Calculated properties

Sr4Pt2Cd6AlGa7 in I-42m was studied in DFT (PBEsol), where its ΔH_f equals -0.4 eV per atom.